Computed values

When a pair made of a S atom occupying a C lattice site and a Si-site vacancy in 4H-SiC (4H polytype, charge +1, spin 3/2, on the hexagonal site of Si and the quasi-cubic site of C, about Cs symmetry, nucleus: Si with 4 C at 1.85 to 1.89 Å, 1.85 Å from the atom with the most spin, mean of 2 alike) is calculated with PBEsol on HSE06 geometries (remark: a state with opposed spins is lower; the ground state is unsure; the isotropic part lacks core polarization), the isotropic ²⁹Si hyperfine parameter A_iso is 8.21 MHz and the anisotropic part b of the silicon-29 hyperfine interaction (where A∥ = a + 2b) is 0.06 MHz.